First-principles data

ωB97M-V/SMD//B3LYP-D4 run on aqueous cleavage of the Si-N bond of Si(NH2)2(OH)-NHSiH3 (a cluster model of silicon nitride) by HO2⁻ (keeping its O-O bond), explicit solvation by 3 further H2O, 1 mol dm⁻³ etchant, by an associative mechanism (remark: this method missed its lab check) finished: product complex (PC) electronic energy relative to infinitely separated reactants = -74.4 kJ/mol